Calculated properties

rSCAN predicts that SrMgPd₄Sn₂ [R3̄m] (remark: doubtful: it includes the strain energy of another functional's geometry) has a ΔE_f of -0.68 eV/atom. r²SCAN+rVV10 gives Nb₂SSeTe₂ [P3m1] (P3m1 order with 0% unlike pairs) a V/N of 24.3 Å³ per atom. Stillinger-Weber (force field) predicts that Cd₅S₄Te [I4̄] has a lowest zone-center optical phonon frequency (negative if imaginary) of 102.2 cm-1. r²SCAN gives Cd3Mg4SSe6 [Cm] a ΔE_f of -1.17 eV/atom.